Calculated properties

[PET-MAD (a learned potential)] Ru (11-23) grain boundary (structure 2) with S at interstitial site 2: GB segregation energy E_seg per defect = -1.37 eV, grain boundary energy (GBE) = 1.01 J/m², excess volume per unit grain boundary area = 0.721 Å
[a tunnelling model on HSE06+SOC] S dopant occupying Si site 3 in plane 1 of an amorphous Ti0.50Si0.50 contact to Si (6 Ti and 2 Si nearest neighbors, sample 11): log base 10 of the area-specific contact resistance in Ω cm² = -8.82
[PET-MAD (a learned potential)] oxygen on a monolayer of Ir on Ir on Cu(111) at +4% strain: oxygen adsorption energy (θ = 1/4 ML) = -2.72 eV, E_ads(O) from 1/4 to 1/2 ML = -2.33 eV, differential O adsorption energy from 1/2 to 1 ML = -0.79 eV, perpendicular O vibrational frequency at 1/4 ML = 551 1/cm
[PET-MAD (a learned potential)] carbon-decorated Σ11(113) boundary in copper (interstitial site no. 1, supercell of 6 base cells): GB segregation energy E_seg per defect = -0.738 eV, excess volume per unit grain boundary area = 0.180 Å
[HSE06+SOC] B for Si in plane 5 (site 4, with 4 Si as neighbours) at a contact of amorphous Ti0.33Si0.67 on Si, sample 4: segregation energy relative to the bulk = -0.18 eV, ΔΦBn = 1.29 eV
[PET-MAD (a learned potential)] O2 with 1/2 ML coadsorbed O on a single-layer Cu film on Rh(111): activation energy for O2 dissociation = 0.00 eV, dissociative ΔE_ads of O2 = -1.49 eV
[HSE06 (our DFT code)] oxygen on a monolayer of Rh on Os on Pt(111): oxygen adsorption energy (θ = 1/4 ML) = -1.85 eV, E_ads(O) from 1/4 to 1/2 ML = -0.824 eV, differential O adsorption energy from 1/2 to 1 ML = -0.467 eV, ΔΦ at 1/4 ML = 1.5 eV
[r²SCAN (our DFT code, unrelaxed)] As for Si in plane 4 (site 4, with 4 Si as neighbours) at a contact of amorphous Ti0.50Si0.50 on Si, sample 14: segregation energy relative to the bulk = -0.188 eV, ΔΦBn = -0.528 eV
[PET-MAD (a learned potential)] S-decorated Mo Σ5(310) grain boundary (one S atom in each of interstitial voids 1 and 2): GB segregation energy E_seg per defect = -2.13 eV, grain boundary energy (GBE) = -2.70 J/m², excess volume per unit grain boundary area = 1.78 Å
[HSE06 hybrid DFT] B hopping along Si⁰-Si³⁺-O at a Si(110)/SiO2 interface, model A (entry 1: Si-Si 2.33 Å, Si-O-Si 125°) at -3.0% strain with charge +1: defect formation energy E_form (atom referenced to its energy in c-Si, reference host in the same charge state) = 2.24 eV, energy change ΔE of the diffusion jump = -2.11 eV, hopping barrier = 0.956 eV
[PET-MAD (a learned potential)] phosphorus diffusing by the O-Si⁴⁺-O route where SiO2 meets the Si(111) substrate (interface model A, around site 40, Si-O-Si bridging angles 162° and 120°): energy change ΔE of the diffusion jump = -0.505 eV, hopping barrier = 0.842 eV
[CCSD(T) at the basis limit] reaction in which Al(CH3) inserts into the bond between H3C and SiH3: energy of the insertion transition state relative to the free reactants = 129.60 kJ mol⁻¹, reaction energy ΔE = -110.22 kJ mol⁻¹, ET − ES of the attacking species = 205.22 kJ mol⁻¹
[PET-MAD (a learned potential, unrelaxed)] Sb for Ge in plane 1 (site 4, with 2 Ti, 2 Ge and 1 Si as neighbours) at a contact of amorphous Ti0.50(Si,Ge)0.50 on Si0.5Ge0.5, sample 19: segregation energy relative to the bulk = -0.732 eV
[r2SCAN meta-GGA] Σ5(210) grain boundary in iridium with boron occupying interstice 1 and chlorine replacing the host atom at the spacious site: GB segregation energy E_seg per defect = -1.63 eV, excess volume per unit grain boundary area = 1.63 Å
[kinetic Monte Carlo on PET-MAD (a learned potential)] oxygen adsorbed on Nb(110) after dosing 30 L O2 at 400 K: surface coverage of O atoms = 0.84 ML
[kinetic Monte Carlo on r²SCAN (our DFT code, runs: 64)] oxygen adsorbed on Re(0001) after dosing 14 L O2 at 400 K: surface coverage of O atoms = 0.30 ML
[a tunnelling model on r²SCAN (VASP, unrelaxed)] substitutional sulfur dopant at the a-Ti0.50(Si,Ge)0.50-on-Si0.5Ge0.5 contact (wide sample 3, atomic layer 5, Si site 3, neighbouring atoms: 1 Ge and 3 Si): log base 10 of the area-specific contact resistance in Ω cm² = -9.37
[r²SCAN (VASP, relaxed, spin orbit: False)] In for Si in plane 1 (site 2, with 1 Ti, 3 Ge and 1 Si as neighbours) at a contact of amorphous Ti0.33(Si,Ge)0.67 on Si0.5Ge0.5, sample 3: segregation energy relative to the bulk = -1.12 eV, ΔΦBn = 0.370 eV, ΔV (doped − undoped) = 10.2 Å^3
[a tunnelling model on r²SCAN (VASP, relaxed, k points: 4)] As for Ge in the film (site 3, with 1 Ti and 3 Si as neighbours) at a contact of amorphous Ti0.50(Si,Ge)0.50 on Si0.5Ge0.5, sample 7: log base 10 of the area-specific contact resistance in Ω cm² = -9.09
[PET-MAD (a learned potential)] O* on the Ta(110)-supported Re monolayer with -4.8% applied strain: oxygen adsorption energy (θ = 1/4 ML) = -4.56 eV, E_ads(O) from 1/4 to 1/2 ML = -4.16 eV, differential O adsorption energy from 1/2 to 1 ML = -3.43 eV, perpendicular O vibrational frequency at 1/4 ML = 483 1/cm
[PET-MAD (a learned potential)] As migration along the Si⁰-Si³⁺-O path at a rough Si(001)/SiO2 interface (entry 1, Si-Si bond length 2.35 Å, Si-O-Si angle 115°): formation energy referenced to the atom in crystalline Si = 2.03 eV, energy change ΔE of the diffusion jump = 2.98 eV
[PET-MAD (a learned potential)] Si hopping along Si¹⁺-Si³⁺-O at a Si(110)/SiO2 interface, model C (entry 51: Si-Si 2.40 Å, Si-O-Si 141°) at -5.0% strain: formation energy referenced to the atom in crystalline Si = 3.83 eV, hopping barrier = 1.33 eV
[PET-MAD (a learned potential)] O-doped Ru (20-21) GB (interstitial positions 1 and 3 plus the small-volume substitutional position): GB segregation energy E_seg per defect = -1.37 eV, grain boundary energy (GBE) = -1.92 J/m², excess volume per unit grain boundary area = 1.18 Å
[r²SCAN (VASP, relaxed)] sample 1 of the contact of amorphous Ni0.50Ge0.50 on germanium with Ge replaced by C at plane 1, site 2 (4 Ge neighbours): segregation energy relative to the bulk = -0.177 eV, ΔΦBn = -0.037 eV, ΔV (doped − undoped) = -15.4 Å^3